Computed values

crystal	symmetry	functional	result
tetragonal Co₆PtNi intermetallic	P4/mmm	PBE+rVV10L	magnetic moment 1.4 μB per atom
cubic RhAl₂ intermetallic	Fm-3m	PBEsol	lattice constant a 5.819 Å; density 5.288 g/cm³; mean distance to the nearest neighbour 2.520 Å